Computed values

TaS2, sheet, two layers, parallel, S over Ta by PBE+D3(BJ) -> density of states within about 0.2 eV of the Fermi level 0.483 states/eV per atom, binding energy of the two layers 0.509 J/m²
NbS2, sheet, two layers, parallel, S over a deeper S by PBE+D3(BJ) -> density of states within about 0.2 eV of the Fermi level 0.578 states/eV per atom, binding energy of the two layers 0.567 J/m²